DFT (PBEsol) predicts that trigonal CdPbSTe (P3m1) has an orientationally averaged effective hole mass (harmonic average) of 0.395 m_0. DFT (PBEsol) predicts that rhombohedral AuFO2Sr2 (R-3m) (remark: doubtful) has an orientationally averaged effective hole mass (harmonic average) of 5.209 m_0.